Computed values

formula, symmetry, case, method, remark, result
tetragonal Au9PdPt2, P4/mmm, "V_Pt^{0}, 24-site supercell", HSEsol, -, mean density of states in a window of roughly ±0.4 eV centred on EF 0.262 states/eV per atom
tetragonal VInCd2As4, I-4, "Ti_V, 1-in-4 replacement", GGA-PBEsol, -, mean density of states in a window of roughly ±0.4 eV centred on EF 0.363 states/eV per atom
monoclinic In2Zn3Ba2, C2/m, "Ga_Zn (4-fold site), 1-in-12 replacement", r²SCAN, -, mean density of states in a window of roughly ±0.4 eV centred on EF 0.649 states/eV per atom
triclinic RhMn2Se4, P1, "V_Se^{0} (next to 4 Mn and 1 Rh), 35-site supercell", r²SCAN, -, mean density of states in a window of roughly ±0.4 eV centred on EF 0.316 states/eV per atom; spin polarisation of the electronic states near the Fermi level -35.32 %; total spin moment per cell 2.905 Bohr magnetons; highest spin magnetic moment among all atomic sites 4.358 Bohr magnetons
orthorhombic SnPd2, -, -, mBEEF, -, mean density of states in a window of roughly ±0.4 eV centred on EF 0.329 states/eV per atom
cubic InIr2Mg, Fm-3m, "Ca_Mg, 1-in-8 replacement", r²SCAN, -, mean density of states in a window of roughly ±0.4 eV centred on EF 0.333 states/eV per atom
orthorhombic Cr3CAs, Cmcm, -, LDA, not the ground state, mean density of states in a window of roughly ±0.4 eV centred on EF 1.085 states/eV per atom; spin polarisation of the electronic states near the Fermi level -0.08 %; highest spin magnetic moment among all atomic sites 0.031 Bohr magnetons
V3Ru, Fm-3m, "neutral V vacancy (next to 4 Ru and 4 V), 32-atom cell", HSE, -, mean density of states in a window of roughly ±0.4 eV centred on EF 0.575 states/eV per atom
tetragonal BiIn2Pd8, P4/mmm, -, N12, "doubtful: the average over energy may be far from the value at the Fermi level itself, and can even change the other way", mean density of states in a window of roughly ±0.4 eV centred on EF 0.420 states/eV per atom
Ti2FePt, P4/mmm, "Ta substituting for Ti, 1 in 16", HSE, -, mean density of states in a window of roughly ±0.4 eV centred on EF 0.507 states/eV per atom
hexagonal Co3Ti7, P6_3mc, "V_Ti^{0} (site 3 of 3), 40-site supercell", HSE, -, mean density of states in a window of roughly ±0.4 eV centred on EF 0.739 states/eV per atom
Mo4Al3, I4/mmm, "neutral Mo vacancy (next to 5 Al and 9 Mo), 35-atom cell", r²SCAN-L, -, mean density of states in a window of roughly ±0.4 eV centred on EF 0.500 states/eV per atom
CaPdIn5, P4/mmm, "Mg substituting for In (11-fold site), 1 in 20", HSE, doubtful, mean density of states in a window of roughly ±0.4 eV centred on EF 0.278 states/eV per atom
trigonal NiWP, P31m, "C_P (3-fold site), 1-in-9 replacement", TM, -, mean density of states in a window of roughly ±0.4 eV centred on EF 0.550 states/eV per atom
tetragonal AlCu3S4, I-42m, -, r²SCAN, -, mean density of states in a window of roughly ±0.4 eV centred on EF 0.615 states/eV per atom
monoclinic W2N3, Cm, "W_i^{0}, 30-site supercell", r²SCAN, "doubtful: the average over energy may be far from the value at the Fermi level itself, and can even change the other way", mean density of states in a window of roughly ±0.4 eV centred on EF 0.191 states/eV per atom
W2RuCuAl4, Pmm2, "Si substituting for Al (next to 6 Al, 2 Cu and 4 W), 1 in 16", HSE, "doubtful: the cells may differ in a second way, such as a distortion that only some of them made, so their differences needn't come from the stated change", mean density of states in a window of roughly ±0.4 eV centred on EF 0.316 states/eV per atom
ZrPt2S2Te4, P3m1, "P substituting for S (site 2 of 2), 1 in 8", OFR2, -, mean density of states in a window of roughly ±0.4 eV centred on EF 0.308 states/eV per atom
MgGd3O, R-3m, "Mn substituting for Mg, 1 in 6", r²SCAN, -, mean density of states in a window of roughly ±0.4 eV centred on EF 0.783 states/eV per atom; spin polarisation of the electronic states near the Fermi level -1.96 %; total spin moment per cell 3.746 Bohr magnetons; highest spin magnetic moment among all atomic sites 7.144 Bohr magnetons
triclinic Y4CTe2, P-1, "Si_C, 1-in-5 replacement", HSE, -, mean density of states in a window of roughly ±0.4 eV centred on EF 0.451 states/eV per atom
4Hb-TaS2, -, "Nb_Ta (site 1 of 2), 1-in-12 replacement", r²SCAN, -, mean density of states in a window of roughly ±0.4 eV centred on EF 0.514 states/eV per atom
orthorhombic CuCaSrGe2Si, Fmmm, "Ti_Ca, 1-in-4 replacement", HSE, -, mean density of states in a window of roughly ±0.4 eV centred on EF 0.150 states/eV per atom; spin polarisation of the electronic states near the Fermi level -4.14 %; total spin moment per cell 1.94 Bohr magnetons; highest spin magnetic moment among all atomic sites 1.726 Bohr magnetons
cubic In7Pd3, Im-3m, -, r²SCAN, -, mean density of states in a window of roughly ±0.4 eV centred on EF 0.217 states/eV per atom
TaVCSe2, -, "Br_Se (next to 3 Ta) in a sheet, x_Br = 5.56%", LDA, -, mean density of states in a window of roughly ±0.4 eV centred on EF 0.327 states/eV per atom
hexagonal GaHf4GeC2, P-6m2, "Cl_C, 1-in-8 replacement", LDA (VWN), -, mean density of states in a window of roughly ±0.4 eV centred on EF 0.361 states/eV per atom
tetragonal Pt3Se4, I4_1/amd, -, HSE, -, mean density of states in a window of roughly ±0.4 eV centred on EF 0.197 states/eV per atom
tetragonal AuMoV2, P4/mmm, "Hg_Au, 1-in-8 replacement", HSE, -, mean density of states in a window of roughly ±0.4 eV centred on EF 0.785 states/eV per atom
La2Pd3AuSb4, C222, "As substituting for Sb (site 2 of 3), 1 in 12", r²SCAN, -, mean density of states in a window of roughly ±0.4 eV centred on EF 0.358 states/eV per atom
hexagonal SnCu2Zr, P6_3/mmc, "Cu_Sn^{0}, 32-site supercell", HSE, -, mean density of states in a window of roughly ±0.4 eV centred on EF 0.167 states/eV per atom
tetragonal SnGa3Au4Ca2, P-4m2, "Sn_Ga^{0} (4-fold site), 30-site supercell", r²SCAN+SOC, -, mean density of states in a window of roughly ±0.4 eV centred on EF 0.374 states/eV per atom
Fe4Pt5Ni, P4/mmm, -, LDA, -, mean density of states in a window of roughly ±0.4 eV centred on EF 2.051 states/eV per atom; spin polarisation of the electronic states near the Fermi level -1.51 %; highest spin magnetic moment among all atomic sites 0.223 Bohr magnetons
Sr2Pd4As3, I-4m2, "Co substituting for Pd (3-fold site), 1 in 20", HSE03, -, mean density of states in a window of roughly ±0.4 eV centred on EF 0.330 states/eV per atom